First-principles data

| Formula | Method | Energy of formation relative to the atom in the silicon crystal [eV] | Energy change ΔE of the diffusion jump [eV] |
|---|---|---|---|
| Si migration along O-Si⁴⁺-O at the Si(001)/SiO₂ interface (model A, around site 3, Si-O-Si angles 124° and 162°) | PET-MAD (a learned potential) | 4.13 | 0.062 |